LiMg7Te7Cl (P-4) was studied in r2SCAN+rVV10, where its compression modulus equals 25 GPa.